Simulation summary

| Compound | Space group | System | Functional | Remark | Result | experimental value |
|---|---|---|---|---|---|---|
| tetragonal ordered Mg0.5Hg0.5S | P-4m2, #115 | at 2 GPa | PBEsol | - | average volume per atom 23.2 Å³ per atom | - |
| H2CdO2 | Cm | +3% biaxial strain in the (001) plane, other dimensions held | HSE06 | - | theoretical direct gap E_g,dir 3.498 eV | - |
| Sn7Ge | Cm | at 2 GPa | r²SCAN | without LO-TO splitting | highest-frequency Γ mode without LO–TO splitting 222 cm^-1 | - |
| KNa2TlBrCl3 | Pm | +3% biaxial strain in the (001) plane | HSE06 | - | longest Br bond length in the first coordination shell 3.286 Å; relative change in the (001) interplanar spacing -2.679 % | - |
| tetragonal ordered Sr0.75Ca0.25H2 | I4/mmm, #139 | - | r²SCAN | - | E_form -0.63 eV/atom | - |
| N | P42/mnm | - | HSE06+D3 | - | lowest optical-branch frequency at the BZ center (negative for an imaginary mode) 30.13 cm^-1 | - |
| orthorhombic EuPd2Pt2Ag | Imm2, #44 | - | PBEsol | - | E_form -0.49 eV/atom | - |
| AlGa4N5 | I4/m | - | PBEsol | doubtful | conduction-band effective mass 0.26 m0 | - |
| NiAs-type NbS | - | (10-10) biaxial strain, ε = +3% | MACE-MPA-0 (machine-learned potential) | - | lowest optical-branch frequency at the BZ center (negative for an imaginary mode) 89.67 cm^-1 | - |
| Sc2SbS | R3m | - | r²SCAN | - | ρ(300 K) 91.4 μΩ-cm | - |
| VCr2Co6Al3 | Immm | - | PET-OMat-S (machine-learned potential) | - | polycrystalline transverse sound velocity 3.789 km s⁻¹; elastic Debye temperature θ_D 553.8 K | - |
| hexagonal ScHfN2 | P6_3/mmc, #194 | - | PBEsol | - | near-Fermi-level density of states (DOS, window half-width ≈ 0.2 eV) 0.277 states/eV per atom; G_VRH 159.4 GPa; polycrystalline Young's modulus (Hill) 390.4 GPa; energy relative to the P4/mmm phase 80.05 meV per atom; ν_H 0.224; longitudinal wave velocity of the polycrystalline aggregate 6.979 km s⁻¹ | - |
| rhombohedral Cd3Zn4S7 | R3m, #160 | - | PBEsol | - | elastic Debye temperature θ_D 280.1 K | - |
| hexagonal Au5In | P-62m, #189 | - | TM | doubtful: it includes the strain energy of another functional's geometry | E_form -0.10 eV/atom | - |
| tetragonal GdAuZn2Ga | I-4m2, #119 | - | PBEsol+SOC | - | theoretical VBM–CBM gap 0.00 eV | - |
| trigonal HfNbSi2C4 | P3m1, #156 | - | MACE-MPA-0 (machine-learned potential) | - | lowest optical-branch frequency at the BZ center (negative for an imaginary mode) 43.65 cm^-1 | - |
| monoclinic ordered Mg0.5Cd0.5Te | Cm, #8 | - | PET-MAD-S 1.6+D3(BJ) (machine-learned potential) | - | average volume per atom 33.7 Å³ per atom | - |
| tetragonal LaGe2TaO8 | I-4m2, #119 | - | PET-OMat-S (machine-learned potential) | - | G_VRH 61.74 GPa; polycrystalline Young's modulus (Hill) 165.1 GPa; C11 293.2 GPa; C12 61.27 GPa; C13 114.7 GPa; C33 384.6 GPa | - |
| cubic ZrPtPdZn | F-43m, #216 | - | SevenNet-0 (machine-learned potential) | - | C11 119.1 GPa; C12 156.8 GPa; C44 -44.81 GPa | - |
| monoclinic Hf2ZrTe3H6 | Cm, #8 | - | r²SCAN | - | bulk modulus 93 GPa | - |
| monoclinic Rb2Zn2OSe2 | C2/m, #12 | - | PBEsol | - | average volume per atom 23.4 Å³ per atom | - |
| cubic MnRhPtGa | F-43m, #216 | using the MnRhPtAl cell parameters | HSE06 | - | near-Fermi-level density of states (DOS, window half-width ≈ 0.2 eV) 0.204 states/eV per atom; spin polarization ratio near the Fermi energy 64.97 %; highest spin magnetic moment among all atomic sites 4.239 Bohr magnetons | - |
| cubic NbVRe2 | Fm-3m, #225 | - | r²SCAN | - | near-Fermi-level density of states (DOS, window half-width ≈ 0.2 eV) 0.338 states/eV per atom; average Fermi velocity 4.065 10⁵ m/s; directionally averaged bare plasma frequency 3.972 eV; product of resistivity and electron mean free path, averaged over directions 19.59 10⁻¹⁶ Ω m² | - |
| A15 V3As | - | - | revTPSS | - | theoretical VBM–CBM gap 0.00 eV | band gap 0 eV (A15, a metal, no gap) |
| BaPtSn | P-6m2 | - | PBEsol | - | average volume per atom 28.7 Å³ per atom | - |
| tetragonal HfGeN2O | I4mm, #107 | - | r²SCAN | - | directional harmonic mean hole mass ⟨1/m_h*⟩⁻¹ 0.633 m0 | - |
| orthorhombic In4SOTe4 | Imm2, #44 | - | MACE-MPA-0+D3(BJ) (machine-learned potential) | - | max. Γ phonon freq. (computed cell) 593.6 cm^-1 | - |
| orthorhombic Al3Ni2 | Immm, #71 | - | PBEsol | - | average volume per atom 13.0 Å³ per atom | - |
| tetragonal ordered Ge0.5Si2Sn0.5C2 | I-4, #82 | uniaxial [001] strain of +0.75% | PET-OMat-S+D3(BJ) (machine-learned potential) | - | directionally averaged lattice thermal conductivity κ_L at 300 K 72.92 W/(m K); lattice thermal conductivity perpendicular to the c axis at 300 K 74.75 W/(m K); κ_ph ∥ c at 300 K 69.27 W/(m K); orientation-averaged phonon thermal conductivity at 300 K for isotopically pure material 82.69 W/(m K) | - |
| rhombohedral LaLuSbTe | R3m, #160 | - | HSE06 | - | E_form -1.51 eV/atom | - |
| Ca2MoO5 | C2 | at 6 GPa | DD-PBE0 | - | theoretical direct gap E_g,dir 5.698 eV | - |
| Ti6Ga2N | P-3m1 | - | PET-OMat-S (machine-learned potential) | - | average volume per atom 14.9 Å³ per atom | - |